Computed values

According to r2SCAN+rVV10, Eu2PBr [R-3m] has a reflectance (450 nm) of 23 %, a reflectance (550 nm) of 21 %, a reflectance (633 nm) of 20 % and a reflectance (650 nm) of 20 %.
At the r2SCAN level, Zr3Mo [Imm2] shows a shear modulus of 44.8 GPa, a Young's modulus of 119 GPa, a Poisson ratio of 0.32, a density of 7.28 g/cm³, a hydrostatic bulk modulus of 112 GPa and a universal anisotropy index of 0.20.
At the r2SCAN level, MnRuSn4 [#97] shows a sizes of spin moments (with spin-orbit coupling, Mn) of 3.55 μB and a sizes of spin moments (with spin-orbit coupling, Ru) of 0.37 μB.
According to r2SCAN, Ni4CuGa3 [P4/mmm] has a reflectance (450 nm) of 49 %, a reflectance (550 nm) of 49 %, a reflectance (633 nm) of 57 % and a reflectance (650 nm) of 57 %.